DFT results

formula  space group  system  functional  result
Hf<sub>5</sub>Mn<sub>4</sub>Co  P4/mmm  -  MACE-MPA-0 (machine-learned potential)  elastic constant C44 74.21 GPa; Poisson's ratio (Hill average) 0.254; longitudinal speed of sound in a polycrystal 4.388 km/s; transverse speed of sound in a polycrystal 2.522 km/s; elastic Debye temperature 332.4 K
TlPrS2  R-3m  -  MACE-MPA-0 (machine-learned potential)  elastic constant C44 19.60 GPa; Poisson's ratio (Hill average) 0.260; longitudinal speed of sound in a polycrystal 3.364 km/s; transverse speed of sound in a polycrystal 1.917 km/s; elastic Debye temperature 206.3 K
Li<sub>2</sub>MgSnS<sub>4</sub>  I-4  -  MACE-MPA-0 (machine-learned potential)  elastic constant C44 27.30 GPa; Poisson's ratio (Hill average) 0.282; longitudinal speed of sound in a polycrystal 4.687 km/s; transverse speed of sound in a polycrystal 2.582 km/s; elastic Debye temperature 302.5 K
Ti<sub>2</sub>V<sub>2</sub>SiGe  I4mm  -  PET-OMat-S (machine-learned potential)  elastic constant C44 76.39 GPa; Poisson's ratio (Hill average) 0.323
tetragonal LaVO<sub>4</sub>  I4<sub>1</sub>/amd  -  MACE-MPA-0 (machine-learned potential)  elastic constant C44 35.25 GPa; Poisson's ratio (Hill average) 0.357; longitudinal speed of sound in a polycrystal 5.815 km/s; transverse speed of sound in a polycrystal 2.744 km/s; elastic Debye temperature 367.8 K
HfTi<sub>2</sub>Zn<sub>3</sub>  P4/mmm  -  SOGGA11  elastic constant C44 81.90 GPa; Poisson's ratio (Hill average) 0.325
Sc<sub>3</sub>Y<sub>2</sub>Ga<sub>2</sub>N<sub>7</sub>  R3m  -  MACE-MPA-0 (machine-learned potential)  elastic constant C44 79.03 GPa; Poisson's ratio (Hill average) 0.294; longitudinal speed of sound in a polycrystal 7.218 km/s; transverse speed of sound in a polycrystal 3.900 km/s; elastic Debye temperature 568.3 K
CoNi<sub>2</sub>Si<sub>4</sub>  R-3m  cell parameters taken from PtNi<sub>2</sub>Si<sub>4</sub>  MACE-MPA-0 (machine-learned potential)  elastic constant C44 62.08 GPa; Poisson's ratio (Hill average) 0.329; longitudinal speed of sound in a polycrystal 6.115 km/s; transverse speed of sound in a polycrystal 3.087 km/s; elastic Debye temperature 428.2 K
Ag8Zr  I4/mmm  -  GFN1-xTB (tight binding)  elastic constant C44 31.96 GPa; Poisson's ratio (Hill average) 0.399; longitudinal speed of sound in a polycrystal 3.812 km/s; transverse speed of sound in a polycrystal 1.563 km/s; elastic Debye temperature 195.4 K
Sn<sub>2</sub>GeSSe<sub>5</sub>  P3m1  -  DFT (LDA)  elastic constant C44 10.39 GPa; Poisson's ratio (Hill average) 0.291
Ga<sub>5</sub>PAs<sub>2</sub>Sb<sub>2</sub>  I-4m2  -  PET-OMAD-S+D3(BJ) (machine-learned potential)  elastic constant C44 45.75 GPa; Poisson's ratio (Hill average) 0.275; Vickers hardness (empirical estimate) 5.179 GPa; longitudinal speed of sound in a polycrystal 4.504 km/s; transverse speed of sound in a polycrystal 2.508 km/s; elastic Debye temperature 290.1 K
MnPtCo<sub>2</sub>  P4/mmm  -  SevenNet-l3i5 (machine-learned potential)  elastic constant C44 115.2 GPa; Poisson's ratio (Hill average) 0.253; longitudinal speed of sound in a polycrystal 4.625 km/s; transverse speed of sound in a polycrystal 2.659 km/s; elastic Debye temperature 377.6 K
MgAgP  P4/nmm  -  PET-OMat-S (machine-learned potential)  elastic constant C44 32.83 GPa; Poisson's ratio (Hill average) 0.312; longitudinal speed of sound in a polycrystal 4.929 km/s; transverse speed of sound in a polycrystal 2.576 km/s; elastic Debye temperature 327.9 K
PdCo7Ge4  P-3m1  -  MACE-MPA-0 (machine-learned potential)  elastic constant C44 48.87 GPa; Poisson's ratio (Hill average) 0.377; longitudinal speed of sound in a polycrystal 5.026 km/s; transverse speed of sound in a polycrystal 2.237 km/s; elastic Debye temperature 327.2 K
Ta2Mo3  I4/mmm  -  PET-OMat-S (machine-learned potential)  elastic constant C44 68.90 GPa; Poisson's ratio (Hill average) 0.338; longitudinal speed of sound in a polycrystal 5.144 km/s; transverse speed of sound in a polycrystal 2.546 km/s; elastic Debye temperature 333.3 K
In<sub>4</sub>Al<sub>3</sub>P<sub>6</sub>Sb  R3m  -  PET-OMAD-S (machine-learned potential)  elastic constant C44 26.49 GPa; Poisson's ratio (Hill average) 0.302; Vickers hardness (empirical estimate) 4.603 GPa; longitudinal speed of sound in a polycrystal 5.103 km/s; transverse speed of sound in a polycrystal 2.717 km/s; elastic Debye temperature 311.8 K